First-principles data

## α-GaN, manganese-for-gallium substitution neighboring a sulfur-for-nitrogen substitution, charge 0, spin 5/2, about Cs symmetry, nucleus: Ga with 3 N at 1.91 to 1.92 Å and 1 S at 2.23 Å, 3.72 Å from the atom with the most spin, mean of 2 alike
r²SCAN on HSE06 geometries results
CQ(⁶⁹Ga): 33.2 MHz
integrated spin magnetization in the atom's Voronoi volume: 0.008 electrons

## β-Ga₂O₃ in C2/m, No. 12, beryllium-for-gallium substitution neighboring a lithium-for-gallium substitution, charge 0, spin 1/2, on the Ga site with 4 O at a mean 1.84 Å and the Ga site with 4 O at a mean 1.84 Å, about C1 symmetry, nucleus: Ga with 6 O at 1.94 to 2.09 Å, 3.23 Å from the atom with the most spin
r²SCAN on HSE06 geometries results
CQ(⁶⁹Ga): -19.6 MHz
integrated spin magnetization in the atom's Voronoi volume: -0.003 electrons